First-principles data

1. Bi2 Cl8 Se1 Te3 (P1): vdW-DF-cx (remark: doubtful: it includes the strain energy of another functional's geometry) energy relative to the composition-weighted average of BiTe2Cl4 and BiSe2Cl4 in their P-1 forms -7.339 meV atom⁻¹